DFT results

Formula & Symmetry & Case & Theory & Remark & Dipole moment per step-edge period μ$_{step}$ (positive for a work function decrease) [D] \\
\hline
NiSi$_2$ (nickel disilicide) & - & B step edge (close-packed, triangular microfacet) on the (111) face, fluorite structure, unreconstructed, terrace ending in a whole Si-Ni-Si layer, one layer high, from the vicinal (331) surface with terraces 7.7 Å wide, lowest-energy edge termination in PBEsol at midway chemical potentials, whose least coordinated atom is Ni with 6 neighbours, stoichiometric & DFT (PBEsol) & such dipoles came out smaller than the few measured ones & -0.138 \\
Mo (molybdenum) & Im$\bar{3}$m, #229 & [01$\bar{1}$] step (for a miscut toward (111)) on the (211) surface, unreconstructed, one layer high, from the vicinal (322) surface with terraces 9.0 Å wide & LDA on rescaled PBEsol geometries & rough, as it depends on the slab's thickness; such dipoles came out smaller than the few measured ones & 0.120 \\
MoSi$_2$ (molybdenum disilicide) & - & [001] step on the (110) surface, C11b structure, unreconstructed, one layer high, from the vicinal (530) surface with terraces 9.0 Å wide & RPBE on rescaled PBEsol geometries & such dipoles came out smaller than the few measured ones & -0.609 \\
NiAl (nickel monoaluminide) & Pm$\bar{3}$m, #221 & [1$\bar{1}$0] step on the (110) surface, unreconstructed, one layer high, from the vicinal (3 3 -1) surface with terraces 8.6 Å wide, second lowest-energy edge termination in PBEsol at midway chemical potentials, whose least coordinated atom is Ni with 7 neighbours, with 0.5 fewer Al atoms per period than the crystal and its terraces would have & LDA on rescaled PBEsol geometries & rough, as it depends on the slab's thickness; such dipoles came out smaller than the few measured ones & 0.093 \\
Cu (copper) & Fm$\bar{3}$m, #225 & open [11$\bar{2}$] step on the (111) surface, unreconstructed, one layer high, from the vicinal (243) surface with terraces 7.6 Å wide & RPBE on rescaled PBEsol geometries & such dipoles came out smaller than the few measured ones & 0.271 \\
CoSi$_2$ (cobalt disilicide) & - & open [11$\bar{2}$] step on the (111) surface, fluorite structure, unreconstructed, terrace ending in a whole Si-Co-Si layer, one layer high, from the vicinal (153) surface with terraces 5.6 Å wide, third lowest-energy edge termination in PBEsol at midway chemical potentials, whose least coordinated atom is Co with 4 neighbours, with 1 fewer Si atom per period than the crystal and its terraces would have & LDA on rescaled PBEsol geometries & such dipoles came out smaller than the few measured ones & 0.633 \\
RuAl (ruthenium aluminide) & Pm$\bar{3}$m, #221 & [1$\bar{1}$0] step on the (110) surface, unreconstructed, one layer high, from the vicinal (5 5 -1) surface with terraces 14.9 Å wide, lowest-energy edge termination in PBEsol at midway chemical potentials, whose least coordinated atom is Al with 7 neighbours, with 0.5 more Al atoms per period than the crystal and its terraces would have & r2SCAN+rVV10 on rescaled PBEsol geometries & such dipoles came out smaller than the few measured ones & 0.076 \\
TiN (titanium mononitride) & Fm$\bar{3}$m, #225 & [011] step on the (100) surface, unreconstructed, one layer high, from the vicinal (3 -1 1) surface with terraces 4.5 Å wide, second lowest-energy edge termination in PBEsol at midway chemical potentials, whose least coordinated atom is Ti with 3 neighbours, with 0.5 fewer N atoms per period than the crystal and its terraces would have & RPBE on rescaled PBEsol geometries & such dipoles came out smaller than the few measured ones & -0.178 \\
Ag (elemental silver) & Fm$\bar{3}$m, #225 & densely packed, square-faceted A step on the (111) facet, unreconstructed, one layer high, from the vicinal (557) surface with terraces 14.1 Å wide & DFT (PBEsol) & such dipoles came out smaller than the few measured ones & 0.100 \\
Al$_3$Sc (scandium trialuminide) & - & B step edge (close-packed, triangular microfacet) on the (111) face, L12 structure, unreconstructed, one layer high, from the vicinal (332) surface with terraces 13.3 Å wide, lowest-energy edge termination in PBEsol at midway chemical potentials, whose least coordinated atom is Al with 7 neighbours, with 0.33 fewer Sc atoms per period than the crystal and its terraces would have & RPBE on rescaled PBEsol geometries & such dipoles came out smaller than the few measured ones & 0.252 \\
Ru (ruthenium metal) & P6$_3$/mmc, #194 & open [1$\bar{1}$00] step on the (0001) surface, unreconstructed, one layer high, from the vicinal (11-26) surface with terraces 4.0 Å wide, mean of two alternating steps & DFT (PBEsol) & such dipoles came out smaller than the few measured ones & 0.360 \\